Simulation summary

harmonic transition-state theory on rev-vdW-DF2 gives scission of surface-bound CHCC(C)CC into surface-bound CCCC and CHC on Ru(101̄1) (remark: this method missed its lab check on barriers) a log₁₀ of the forward rate constant k_f (s⁻¹) at 200 °C of 3.4, a log₁₀ of the forward rate constant k_f (s⁻¹) at 300 °C of 5.1, a log₁₀ of the forward rate constant k_f (s⁻¹) at 400 °C of 6.4 and a log10 of the site-normalized backward rate constant in s⁻¹ at unit coverages, 300 °C of 1.0.
r2SCAN gives an O atom (bonded to 1 In and 2 Zn; 1.56 Å from the defect) at interstitial H (charge -1; as a hydroxyl; nearest metals Ga at 2.4 Å, Ga at 2.5 Å, Zn at 2.5 Å, Zn at 2.7 Å and In at 2.9 Å) in underdense amorphous InGaZnO₄ of density 5.53 g/cm³ (remark: not checked against measurements; a learned potential made the glass; metals trap two of the electrons, and in HSE06 such forms are almost never as stable as charge +1; includes a lasting rearrangement of the glass; without the cell's charged background, about 0.2 eV higher per unit of positive charge; with the core hole its sign may differ) an O 1s XPS binding energy shift (initial-state approximation) referenced to the mean of all O sites in the defect-free film of -0.15 eV and an initial-state chemical shift of the O 1s XPS binding energy from the same atom's defect-free value of 0.97 eV.
scalar-relativistic LDA gives the isolated neutral Cr–Pt diatomic system (lowest electronic state found, classical scattering by the repulsive part of the potential, by centre-of-mass energy) (remark: not checked against measurements) a momentum-transport cross section for collisions at 100 eV of 4.08 Å², a momentum-transport cross section for collisions at 300 eV of 2.69 Å², a momentum-transport cross section for collisions at 1000 eV of 1.56 Å² and a momentum-transport cross section for collisions at 3000 eV of 0.858 Å².
r²SCAN+rVV10 gives SiF₄ on an otherwise clean Ir(111) surface (coverage 0.98 per nm², intact) (remark: this method missed its lab check) a ΔE_ads (negative means binding) of -0.35 eV.
rev-vdW-DF2 gives one Ag atom on suspended single-layer 1H-TaS₂ with two vertically aligned S vacancies, one per face (where it lands) (remark: the same calculation in r2SCAN+rVV10 missed its lab check) an absolute out-of-plane displacement from the sheet mid-plane of 2.12 Å.
HISS gives oxygen vacancy with incorporated hydrogen near the interface between amorphous Al₂O₃ and the amorphous InGaZnO₄ beneath it (2.4 Å into the amorphous InGaZnO4 from interface 1) (remark: one site in one model; shallow levels aren't counted; the passivant doesn't stay bonded at the defect; a nearby site is lower; a lower state of another sort isn't counted; includes a wider rearrangement of the stack) a stable charge state at the a-InGaZnO₄ VBM of 3 e and a thermodynamically stable charge state for E_F at the a-InGaZnO₄ CBM of 1 e.
r²SCAN ΔSCF on r²SCAN+rVV10 geometries predicts that a C atom (in C4H12NSi; bonded to 3 H and Si; one of 2 alike) of the adsorbed product of the step O-H* + SiMe2(NMe2)2 → O-SiMe2(NMe2)* + HNMe2 on hydroxylated m-HfO₂(1̄11) slab with 2.3 singly coordinated and 2.3 bridge-bonded OH groups per nm² of surface (coverage 0.76 per nm²) (remark: its lab check passed, but had no case like this; the product may have lower forms) has a BE(C 1s) relative to E_vac of the surface prior to adsorption (single-line experimental calibration) of 289.35 eV.
ωB97M-V/C-PCM//B3LYP-D4 predicts that the aqueous cleavage of the Si-O bond of C6H18O3Si3 (SMILES C[Si]1(C)O[Si](C)(C)[O:2][Si:1](C)(C)O1, between its mapped atoms) by water (3 further explicit waters, in pure water, direct path with no adduct) (remark: this method missed its lab check; the change with temperature is unreliable) has a log10 of the pseudo-first-order Eyring rate constant per bond in s⁻¹ at 80 °C in pure water of -11.9 and a log10 of the pseudo-first-order Eyring rate constant per bond in s⁻¹ at 160 °C in pure water of -9.2.
ωB97M-V/C-PCM//B3LYP-D4 predicts that the HF-induced Ge-Ge cleavage of the SiGe model cluster GeH(SiH₃)₂-GeH₃ in water (3 further explicit waters, etchant at 1 mol/L, direct path with no adduct) (remark: this method missed its lab check; ωB97M-V's barriers for Ge and SiGe are far above those from measured etch rates) has a free energy of activation ΔG_act (25 °C, max. rise from reactants or any prior minimum) of 178.4 kJ/mol and a log10 of the Eyring rate constant per bond (s⁻¹) at 25 °C and 1 M etchant of -18.5.
r²SCAN+rVV10 gives the reaction GeH4(g) + Cl* → GeH3* + HCl(g) (exchange with a surface group; the two bonds swap partners) at a surface Si atom on chlorine-passivated silicon (111) surface (1.15 nm² cell) (remark: its k-points omit Γ, so the gap may be too wide) an E_HOMO (slab, vs. vacuum, before reaction) of -6.01 eV, a pre-reaction slab LUMO (vs. vacuum) of -4.82 eV and an energy of the slab's highest occupied state with respect to vacuum after reaction and desorption of any gaseous byproduct of -5.83 eV.
RPBE on r²SCAN geometries predicts that the deformation-type intrinsic stacking fault (I2) on (0001) in Os (osmium) in P6₃/mmc, hexagonal (under 3% compressive strain along the plane's normal, counting the work against that constant stress) (remark: not checked against measurements) has a planar fault energy of 953 mJ/m².
CCSD(T)//ωB97X-D3(BJ) gives the gas-phase dissociative ionization e⁻ + TiMe2 → TiMe⁺ + CH3 + 2 e⁻ (remark: not checked against measurements) a reaction threshold energy from thermochemistry at 0 K of 9.19 eV.
r²SCAN on HSE06 geometries gives a P vacancy defect in zinc blende gallium monophosphide in F4̄3m, cubic (charge 0, spin 1/2, about Cs symmetry, nucleus: Ga with 4 P at 2.36 to 2.37 Å, 3.92 Å from the atom with the most spin, mean of 2 alike) (remark: this charge is never the stable one) a local spin population from Voronoi analysis of 0.013 electrons.
r2SCAN gives an O atom (bonded to 1 In and 3 Zn; 2.49 Å from the defect) at interstitial H (charge -1; as H on metal; nearest metals Zn at 1.6 Å, Zn at 1.8 Å, Zn at 1.8 Å, Zn at 2.5 Å and Zn at 3.3 Å) in amorphous indium zinc oxide with an atomic In:Zn ratio of 1:3 (remark: such values missed their lab check; a learned potential made the glass; usually not the lowest form at this charge) a C_Q(¹⁷O) of -3.29 MHz and an asymmetry η_Q of the quadrupole coupling tensor of 0.59.
detailed balance with unit sticking on optB88-vdW//rev-vdW-DF2 gives Al(N(CH3)2)2F adsorbed on Al-terminated Al3Ta(110) (remark: the same calculation in rev-vdW-DF2 missed its lab check on binding energies) a lg(k_des/s⁻¹) at T = 200 °C of -12.5, a lg(k_des/s⁻¹) at T = 300 °C of -6.8 and a lg(k_des/s⁻¹) at T = 400 °C of -2.9.
PBE0-D3(BJ)//ωB97X-D3(BJ) predicts that the gas-phase dissociative ionization e⁻ + WOCl4(PMe3) → WOCl4⁺ + PMe3 + 2 e⁻ (remark: not checked against measurements) has a reaction threshold energy from thermochemistry at 0 K of 11.39 eV.